## 2H-WSe2 (space group P63/mmc), Pb on W's site
r2SCAN+rVV10 results
minimum Pb–Se interatomic distance in charge state +1: 2.70 Å
displacement of Pb from the lattice site in charge state +1: 0.11 Å
minimum Pb–Se interatomic distance in charge state -1: 2.68 Å
displacement of Pb from the lattice site in charge state -1: 0.18 Å
minimum Pb–Se interatomic distance in charge state -2: 2.70 Å
displacement of Pb from the lattice site in charge state -2: 0.23 Å